DFT results

LDA (VWN) gives La4 Ni1 Pd2 Pt1 (Pmm2, orthorhombic) (remark: doubtful: it includes the strain energy of another functional's geometry) a La4PtPd3–La4PtNi3 mixing energy (Pmm2 endmembers as reference) of 7.263 meV/atom.